First-principles data

amorphous SiO2 with 4.1 OH per nm², band of the Si-O stretch of OH bonded to Si (mixed with the Si-O stretch of O bonded to Hf and Si; one mode per cell) at the reacting site before the step O-H* + (O)2HfCl2* → (O)3HfCl* + HCl (earlier: HfCl4 binds at O-H and loses Cl as HCl, then the grafted group loses Cl as HCl to another O-H), 1.5 nm² cell / rev-vdW-DF2 (remark: such values missed their lab check in r2SCAN+rVV10; one small patch, and a learned potential made the glass) / vibrational frequency in the harmonic approximation 976 cm-1
pristine Ru(0001) slab, band of the bend of CH bonded to two C, Pt and Ru (the 6th highest in wavenumber of 8 such; one mode per cell) at the reacting site after the step Pt(MeCp)Me3 → C9H15Pt* + H* (Pt(MeCp)Me3 dissociates at a C-H bond of the ring's methyl), simulation cell of 1.0 nm² / GGA-PBEsol (remark: such values missed their lab check in r2SCAN+rVV10; the product may have lower forms) / vibrational frequency in the harmonic approximation 829 cm-1
a-Si3N4 surface (4.3 NH2 nm⁻², 4.3 NH nm⁻²), band of the N-H stretch of hydrogen-bonded NH bonded to two Si (one mode per cell) at the reacting site before the step N-H* + Hf(NMe2)4 → N-Hf(NMe2)3* + HNMe2, simulation cell of 1.2 nm² / GGA-PBEsol (remark: such values missed their lab check in r2SCAN+rVV10; one small patch, and a learned potential made the glass) / vibrational frequency in the harmonic approximation 3255 cm-1
4H-silicon carbide [No. 186], Cl–P complex (ClC–PSi), 4H polytype, charge +2, Cs symmetry, local vibrational mode: the 2nd highest of 3, mostly of atoms other than the defect's P, in a phonon gap / HSE06 at r2SCAN's lattice (remark: its lab check passed, but had no case like this) / vibrational frequency in the harmonic approximation 683 cm-1
gallium nitride, Ge–F complex (Ge_Ga–F_i), charge 0, Cs symmetry, local vibrational mode: the highest of 8 found about its light atoms, mostly of atoms other than the defect's F / HSE06 at r2SCAN's lattice (remark: further local modes may be missing) / vibrational frequency in the harmonic approximation 811 cm-1
pristine Ir(111) slab, band of the antisymmetric Mo-F stretch of F bonded to Ir and Mo (one mode per cell) at the reacting site after the step MoF6 → MoF5* + F*, simulation cell of 1.0 nm² / rev-vdW-DF2 (remark: such values missed their lab check in r2SCAN+rVV10; the product may have lower forms) / vibrational frequency in the harmonic approximation 327 cm-1
Si(110), with one H on each top Si atom, band of the rock of CH3 bonded to Si (the 3rd highest in wavenumber of 3 such; one mode per cell) at the reacting site after the step Si-H* + SiMe3(NMe2) → Si-SiMe3* + HNMe2, 1.3 nm² cell / GGA-PBEsol (remark: the product may have lower forms) / vibrational frequency in the harmonic approximation 650 cm-1